First-principles data

PBEsol predicts that ZrO2 (Pca2₁) doped with Te at 3.12% of the cation sublattice (no applied stress, one quasirandom Zr31TeO64 supercell, single-domain homogeneous reversal by way of the T phase (P4_2/nmc)) (remark: the same calculation in r2SCAN+rVV10 missed its lab check; real films switch at far lower fields) has a homogeneous-switching coercive field from the path's steepest slope, forward of 13.1 MV/cm and an ideal coercive field from the steepest point of the switching energy profile, backward of 13.0 MV/cm. LDA gives Hf0.5Zr0.5O2 (Pca2₁) doped with Ti at 6.25% of the cation sublattice ((001) epitaxial film, biaxial strain of -1%, alloy modelled by one Hf15Zr15Ti2O64 SQS, spatially uniform switching via a tetragonal structure) (remark: the same calculation in r2SCAN+rVV10 missed its lab check; real films switch at far lower fields) a homogeneous-switching coercive field from the path's steepest slope, forward of 13.0 MV/cm and an ideal coercive field from the steepest point of the switching energy profile, backward of 14.8 MV/cm. r²SCAN gives polar Pca2₁ Hf0.5Zr0.5O2 containing La on 6.25% of cation sites together with compensating O-site vacancies on 1.56% of O sites ((111) film with εxx = εyy = -3% in the film plane, one Hf15Zr15La2O63 SQS supercell, homogeneous reversal via space group Pbcm, O atoms traversing the cation planes) (remark: the same calculation in r2SCAN+rVV10 missed its lab check; real films switch at far lower fields) a homogeneous-switching coercive field from the path's steepest slope, forward of 14.6 MV/cm and an ideal coercive field from the steepest point of the switching energy profile, backward of 14.7 MV/cm. r²SCAN predicts that polar orthorhombic ZrO2 (space group Pca2₁) (coherent (nucleation-free) switching through Pbcm, oxygen shifting across the cation planes, (001) film, 0% biaxial strain) (remark: the same calculation in r2SCAN+rVV10 missed its lab check; real films switch at far lower fields) has a homogeneous-switching coercive field from the path's steepest slope, forward of 14.8 MV/cm and an ideal coercive field from the steepest point of the switching energy profile, backward of 14.8 MV/cm. r2SCAN+rVV10 gives Pca2_1 Hf0.5Zr0.5O2:Si with 6.25% Si on the cation sublattice and 3.12% uncompensated O vacancies on the O sublattice (zero stress, single Hf15Zr15Si2O62 SQS, homogeneous polarization switching via Pbcm, O ions crossing the cation planes) (remark: this method missed its lab check; the polar phase is strongly distorted; real films switch at far lower fields) a homogeneous-switching coercive field from the path's steepest slope, forward of 31.0 MV/cm and an ideal coercive field from the steepest point of the switching energy profile, backward of 18.0 MV/cm. r2SCAN+rVV10 gives polar Pca2₁ HfO2 containing Bi on 12.5% of cation sites together with compensating O-site vacancies on 3.12% of O sites (mechanically free, single SQS configuration Hf28Bi4O62, uniform polarization flip, spacer layers turn polar and polar layers turn into spacers) (remark: this method missed its lab check; real films switch at far lower fields) a homogeneous-switching coercive field from the path's steepest slope, forward of 12.4 MV/cm and an ideal coercive field from the steepest point of the switching energy profile, backward of 5.1 MV/cm. PBEsol gives polar orthorhombic (Pca21) ZrO2 with Mg on 3.12% of the cation sites and compensating vacancies on 1.56% of the O sites ((111) film at -1% biaxial strain, one quasi-random Zr31MgO63 cell, uniform polarization reversal with the polar and spacer layers swapping roles) (remark: the same calculation in r2SCAN+rVV10 missed its lab check; real films switch at far lower fields) a homogeneous-switching coercive field from the path's steepest slope, forward of 8.5 MV/cm and an ideal coercive field from the steepest point of the switching energy profile, backward of 5.9 MV/cm. PBEsol gives polar orthorhombic (Pca21) HfO2 with In on 12.5% of the cation sites and compensating vacancies on 3.12% of the O sites (stress-free, one quasi-random Hf28In4O62 cell, uniform polarization reversal through the tetragonal structure) (remark: the same calculation in r2SCAN+rVV10 missed its lab check; the tetragonal structure is no minimum here, so the path may pass by others; real films switch at far lower fields) a homogeneous-switching coercive field from the path's steepest slope, forward of 14.0 MV/cm and an ideal coercive field from the steepest point of the switching energy profile, backward of 7.6 MV/cm. r²SCAN predicts that polar Pca2₁ ZrO2 containing Ba on 3.12% of cation sites together with compensating O-site vacancies on 1.56% of O sites ((001) film with εxx = εyy = 0% in the film plane, one Zr31BaO63 SQS supercell, homogeneous reversal via space group Pbcm, O atoms traversing the cation planes) (remark: the same calculation in r2SCAN+rVV10 missed its lab check; real films switch at far lower fields) has a homogeneous-switching coercive field from the path's steepest slope, forward of 15.9 MV/cm and an ideal coercive field from the steepest point of the switching energy profile, backward of 15.1 MV/cm. PBEsol predicts that B4-type AlN with 25% of its cation sites occupied by Sc, columnar dopant ordering along the c axis (stress: 0, cell: Al36Sc12N48, polarization switching: homogeneous, path: via layered hexagonal) (remark: the same calculation in r2SCAN+rVV10 missed its lab check; real films switch at far lower fields) has a homogeneous-switching coercive field from the path's steepest slope, forward of 15.8 MV/cm and an ideal coercive field from the steepest point of the switching energy profile, backward of 15.8 MV/cm. r2SCAN+rVV10 predicts that Hf0.5Zr0.5O2 (Pca2₁) doped with Ti at 3.12% of the cation sublattice (zero stress, single Zr16Hf15TiO64 SQS, homogeneous polarization switching via Pbcm, O ions crossing the cation planes) (remark: this method missed its lab check; real films switch at far lower fields) has a homogeneous-switching coercive field from the path's steepest slope, forward of 14.8 MV/cm and an ideal coercive field from the steepest point of the switching energy profile, backward of 14.8 MV/cm. r2SCAN+rVV10 gives polar orthorhombic (Pca21) ZrO2 with La on 6.25% of the cation sites, Ge on 3.12% of the cation sites and compensating vacancies on 1.56% of the O sites (stress-free, one quasi-random Zr29La2GeO63 cell, uniform polarization reversal through the tetragonal structure) (remark: this method missed its lab check; probably an upper bound; real films switch at far lower fields) a homogeneous-switching coercive field from the path's steepest slope, forward of 8.1 MV/cm and an ideal coercive field from the steepest point of the switching energy profile, backward of 5.8 MV/cm. r2SCAN+rVV10 predicts that w-AlN with 18.8% Hf and 6.25% compensating vacancies on the cation sublattice (fully relaxed, one Al36Hf9N48 SQS, uniform switching through the layered hexagonal (P6_3/mmc) structure) (remark: this method missed its lab check; real films switch at far lower fields) has a homogeneous-switching coercive field from the path's steepest slope, forward of 13.3 MV/cm and an ideal coercive field from the steepest point of the switching energy profile, backward of 14.9 MV/cm. LDA gives Y-doped ferroelectric orthorhombic ZrO2 (Pca2_1, 12.5% of cation sites) with charge-compensating vacancies on 3.12% of the O sites and the dopants successively filling adjacent cation planes perpendicular to the a axis (zero stress, Zr28Y4O62 supercell, homogeneous switching via Pbcm with O atoms crossing the cation planes) (remark: the same calculation in r2SCAN+rVV10 missed its lab check; the polar phase is strongly distorted; includes an atom's hop to another site; real films switch at far lower fields) a homogeneous-switching coercive field from the path's steepest slope, forward of 18.2 MV/cm and an ideal coercive field from the steepest point of the switching energy profile, backward of 17.9 MV/cm. r²SCAN gives polar Pca2₁ ZrO2 containing Sc on 6.25% of cation sites together with compensating O-site vacancies on 1.56% of O sites (0% biaxially strained (111) film, disorder represented by a single Zr30Sc2O63 SQS, concerted polarization flip, polar and spacer layers exchanging roles) (remark: the same calculation in r2SCAN+rVV10 missed its lab check; real films switch at far lower fields) a homogeneous-switching coercive field from the path's steepest slope, forward of 8.5 MV/cm and an ideal coercive field from the steepest point of the switching energy profile, backward of 6.9 MV/cm. PBEsol predicts that polar orthorhombic Hf0.5Zr0.5O2 doped with 6.25% Al (cation-site basis) with both compensating (1.56%) and uncompensated (3.12%) vacancies on the O sites (zero stress, single Hf15Zr15Al2O61 SQS, homogeneous polarization switching via Pbcm, O ions crossing the cation planes) (remark: the same calculation in r2SCAN+rVV10 missed its lab check; real films switch at far lower fields) has a homogeneous-switching coercive field from the path's steepest slope, forward of 18.0 MV/cm and an ideal coercive field from the steepest point of the switching energy profile, backward of 14.0 MV/cm. LDA gives polar orthorhombic HfO2 (space group Pca2_1) with 6.25% of the cations replaced by Al and 6.25% by Ta (no applied stress, one quasirandom Hf28Al2Ta2O64 supercell, single-domain homogeneous reversal by way of the T phase (P4_2/nmc)) (remark: the same calculation in r2SCAN+rVV10 missed its lab check; the tetragonal structure is distorted; real films switch at far lower fields) a homogeneous-switching coercive field from the path's steepest slope, forward of 14.1 MV/cm and an ideal coercive field from the steepest point of the switching energy profile, backward of 16.5 MV/cm. r²SCAN predicts that polar Pca2₁ ZrO2 containing Be on 6.25% of cation sites together with compensating O-site vacancies on 3.12% of O sites (zero stress, single Zr30Be2O62 SQS, homogeneous polarization switching via Pbcm, O ions crossing the cation planes) (remark: the same calculation in r2SCAN+rVV10 missed its lab check; real films switch at far lower fields) has a homogeneous-switching coercive field from the path's steepest slope, forward of 20.5 MV/cm and an ideal coercive field from the steepest point of the switching energy profile, backward of 21.7 MV/cm. r²SCAN gives La,Y-codoped polar orthorhombic (Pca2_1) Hf0.5Zr0.5O2 with La on 3.12% and Y on 3.12% of the cation sites and compensating vacancies on 1.56% of the O sites (no applied stress, one quasirandom Hf15Zr15LaYO63 supercell, single-domain homogeneous reversal by way of the T phase (P4_2/nmc)) (remark: the same calculation in r2SCAN+rVV10 missed its lab check; real films switch at far lower fields) a homogeneous-switching coercive field from the path's steepest slope, forward of 10.3 MV/cm and an ideal coercive field from the steepest point of the switching energy profile, backward of 7.3 MV/cm. LDA predicts that polar Pca2₁ Hf0.5Zr0.5O2 containing Y on 6.25% of cation sites together with compensating O-site vacancies on 1.56% of O sites ((001) epitaxial film, biaxial strain of -3%, alloy modelled by one Hf15Zr15Y2O63 SQS, spatially uniform switching via a tetragonal structure) (remark: the same calculation in r2SCAN+rVV10 missed its lab check; real films switch at far lower fields) has a homogeneous-switching coercive field from the path's steepest slope, forward of 9.1 MV/cm and an ideal coercive field from the steepest point of the switching energy profile, backward of 8.2 MV/cm. r²SCAN predicts that polar o-ZrO2 (Pca2_1) with a cation sublattice that is 12.5% Ta and 3.12% vacant, the vacancies compensating the Ta (no applied stress, one quasirandom Zr27Ta4O64 supercell, single-domain homogeneous reversal by way of the T phase (P4_2/nmc)) (remark: the same calculation in r2SCAN+rVV10 missed its lab check; real films switch at far lower fields) has a homogeneous-switching coercive field from the path's steepest slope, forward of 6.9 MV/cm and an ideal coercive field from the steepest point of the switching energy profile, backward of 9.3 MV/cm. LDA gives polar orthorhombic HfO2 (space group Pca2_1) with 12.5% of the cations replaced by Gd and 12.5% by Ta (zero stress, single Hf24Gd4Ta4O64 SQS, homogeneous polarization switching via Pbcm, O ions crossing the cation planes) (remark: the same calculation in r2SCAN+rVV10 missed its lab check; real films switch at far lower fields) a homogeneous-switching coercive field from the path's steepest slope, forward of 17.5 MV/cm and an ideal coercive field from the steepest point of the switching energy profile, backward of 18.6 MV/cm. LDA predicts that polar orthorhombic (Pca21) ZrO2 with Sr on 6.25% of the cation sites and compensating vacancies on 3.12% of the O sites, with the dopants filling adjacent cation planes in turn, normal to the polar phase's c axis (stress-free, Zr30Sr2O62 cell, uniform polarization reversal with the polar and spacer layers swapping roles) (remark: the same calculation in r2SCAN+rVV10 missed its lab check; real films switch at far lower fields) has a homogeneous-switching coercive field from the path's steepest slope, forward of 8.3 MV/cm and an ideal coercive field from the steepest point of the switching energy profile, backward of 4.6 MV/cm. LDA gives vacancy-compensated HfO2:Al (space group Pca21, 12.5 at.% Al on a cation basis, 3.12% of O sites empty, dopants filling neighboring cation planes ⊥ c in turn) (zero stress, Hf28Al4O62 supercell, homogeneous switching via Pbcm with O atoms crossing the cation planes) (remark: the same calculation in r2SCAN+rVV10 missed its lab check; real films switch at far lower fields) a homogeneous-switching coercive field from the path's steepest slope, forward of 13.4 MV/cm and an ideal coercive field from the steepest point of the switching energy profile, backward of 13.4 MV/cm.